Simulation summary

Compound  Symmetry  Theory  Result
Sc2HfGa9  #123  DFT (r2SCAN)  C11 152 GPa; C12 58.9 GPa; C13 58.1 GPa; C33 152 GPa; C44 28.5 GPa; C66 28.7 GPa
Ta2Te3  #11  r²SCAN+rVV10  C44 60.2 GPa; C55 20.8 GPa; C66 19.7 GPa; C15 -9.0 GPa; C25 -9.9 GPa; C35 -25.2 GPa
full-Heusler ScCo2Ga  -  DFT (r2SCAN)  C11 188 GPa; C12 65.6 GPa; C44 92.6 GPa
K2Sr3Br8  #12  r²SCAN+rVV10  C44 4.1 GPa; C55 5.6 GPa; C66 2.4 GPa; C15 -0.2 GPa; C25 0.2 GPa; C35 0.0 GPa